pristine Ru(0001), reaction HfCp(OMe)3 → C8H13HfO3* + H* (by C-H scission; HfCp(OMe)3 = (cyclopentadienyl)trimethoxohafnium) at a full inhibitor layer of (dimethylamino)trimethylsilane (bound by SiMe3(NMe2) → SiC5H14N* + ½ H2; 1.9 per nm²), 1.57 nm² of surface per supercell
functional: rev-vdW-DF2//r²SCAN+rVV10
remark: not checked against measurements; the inhibitors move aside, over an unknown barrier
apparent barrier (transition state vs. separated reactants): 0.79 eV
activation barrier from the adsorbed state: 1.00 eV
shift of the transition-state energy by the inhibitor, inhibited less uninhibited surface, each at its best site: 2.63 eV
reaction energy from the separated reactants to the adsorbed products: -0.04 eV

α-cristobalite SiO2(101) surface with a single-silanol density of 4.9 nm⁻², reaction O-Hf(NEtMe)3* + O3 → O-Hf(NEtMe)2(NMeCHMe-OOOH)* (oxidant's insertion; following O-H* + Hf(NEtMe)4 → O-Hf(NEtMe)3* + HNEtMe; the grafted Hf is bonded to one O and one OH of the surface), slab model with a 1.63 nm² lateral cell
functional: HSE06-D3(BJ)//r²SCAN+rVV10
remark: not checked against measurements; a higher saddle may lie on the way; a spin crossing wasn't calculated; one determinant describes ozone poorly
apparent activation energy (TS relative to the separated reactants): -0.82 eV
ΔE‡_rev (referenced to an intermediate): 1.66 eV

pristine W(110), reaction [C5H7O2]* + WCl5 → Cl* + [C5H7O2]WCl4* at a full inhibitor layer of acetylacetone (enol) (bound by Hacac → C5H7O2* + ½ H2; 2.7 per nm²), 1.48 nm² of surface per supercell
functional: optB88-vdW//r²SCAN+rVV10
remark: not checked against measurements; from a constrained structure, not a true saddle; the top may be a constrained point on the way into the layer
apparent barrier (transition state vs. separated reactants): 0.09 eV

amorphous Si3N4 with 4.3 NH2 and 4.3 NH per 100 Å² of surface, reaction [C5HF6O2]* + Ru(tmm)(CO)3 → [C5HF6O2]Ru(tmm)(CO)2* + CO (Ru(tmm)(CO)3 = tricarbonyl(trimethylenemethane)ruthenium) at a full inhibitor layer of hexafluoroacetylacetone (enol) (bound by Hhfac + NH2* → C5HO2F6* + NH3; 1.7 per nm²), less one molecule per cell,, 1.16 nm² of surface per supercell
functional: ωB97M-V//r²SCAN+rVV10
remark: not checked against measurements; its edge-sharing tetrahedra may be unusually reactive; one patch of a glass that a learned potential made; the slab has a lower form
apparent barrier (transition state vs. separated reactants): 1.03 eV
activation barrier from the adsorbed state: 1.86 eV
reaction energy from the separated reactants to the adsorbed products: 0.46 eV
reaction energy from the separated reactants to the separated products: 0.69 eV

bare Cu(111), reaction [C4H9S]* + Hf(NEtMe)4 → NEtMe* + [C4H9S]Hf(NEtMe)3* (Hf(NEtMe)4 = tetrakis(ethylmethylamido)hafnium) at a full inhibitor layer of butanethiol (bound by BuSH → C4H9S* + ½ H2; 6.1 per nm²), less one molecule per cell,, 1.48 nm² cell
functional: optB88-vdW//r²SCAN+rVV10
remark: not checked against measurements; a higher saddle may lie on the way; a surface atom is drawn up, over an unknown barrier; an inhibitor lifts off the surface, over an unknown barrier; an unconfirmed saddle
apparent barrier (transition state vs. separated reactants): 1.09 eV
activation barrier from the adsorbed state: 2.02 eV

amorphous Al2O3 with 7.2 OH per nm², reaction [C2H5O]* + Hf(NMe2)4 → NMe2* + [C2H5O]Hf(NMe2)3 (Hf(NMe2)4 = tetrakis(dimethylamido)hafnium) at a full inhibitor layer of ethanol (bound by EtOH + OH* → C2H5O* + H2O; 5.4 per nm²), less one molecule per cell,, 1.11 nm² cell
functional: r²SCAN+rVV10
remark: not checked against measurements; from a constrained structure, not a true saddle; one patch of a glass that a learned potential made; the slab has a lower form
apparent barrier (transition state vs. separated reactants): 0.25 eV
activation barrier from the adsorbed state: 1.13 eV

amorphous HfO2 with 6.7 OH per 100 Å² of surface, reaction O-H* + ZrCl4 → O-ZrCl3* + HCl, 1.19 nm² of surface per supercell
functional: r²SCAN+rVV10
remark: this method missed its lab check on barriers; one patch of a glass that a learned potential made
apparent barrier (transition state vs. separated reactants): -1.67 eV